Simulation summary

Q: What does revPBE give for antiperovskite GaFe$_{3}$N (space group Pm$\bar{3}$m, No. 221) (ferromagnetically ordered)?
A: The spin polarization P close to the Fermi level is -26.44 % and the maximum atom-resolved spin moment is 1.818 Bohr magnetons.

Q: What does PBE+D3(BJ) give for PbSiC2 (space group P3m1)?
A: The E$_{form}$ is 0.91 eV per atom.

Task: estimate the PBEsol result for Ag$_{2}$Ba$_{2}$CSe (space group P$\bar{6}$m2, No. 187).
Answer: lattice parameter a 4.355 angstrom, lattice constant c 8.896 angstrom, density ρ 6.607 g/cm^3 and average distance from each atom to its closest neighbor 2.721 angstrom

Q: What does PBE give for GeSnSeTe (space group P4/mmm)?
A: The E$_{form}$ is -0.21 eV per atom.